Computed values

DFT-r2SCAN predicts that monoclinic BiCs2ScTe4 (space group P2/m) has a mean electronic dielectric constant ε∞ of 8.223 and a static refractive index n(0) averaged over directions of 2.868.